| formula | functional | remark | result |
|---|---|---|---|
| Fm-3m LiBr(100) on P21/c HfO2(10-1) | r2SCAN+rVV10 | - | work of separation 0.74 J/m^2; shortest interatomic distance across the interface 1.82 Å; interfacial dipole energy -0.18 eV |
| Re(0001) on Nb2O5(110) (B-type pentoxide structure) | r2SCAN+rVV10 | this method failed a lab check: a work of adhesion's change between two substrates | work of separation 1.59 J/m^2; adhesion work (no more than twice the surface energy of the metal) 1.59 J/m^2; wetting angle θ 120 degrees |